Calculated properties

At the PBEsol level, Y2CuIn in Fm-3m shows a K_0 of 70 GPa.